With TASK, we obtain for a C dangling bond (backed by three Si) with added Br near the interface of SiO2 on the polar faces of 4H-SiC (0.9 Å into the 4H-SiC from interface 2, the C face, (000-1), of 4H-SiC against SiO2) (remark: one site in one model; one charge is only metastable; a lower structure may be missing; its depth differs with its charge; the same calculation in HSE06 missed its lab check) a thermodynamic transition level ε(+1/0) relative to the 4H-SiC valence band maximum of -0.09 eV.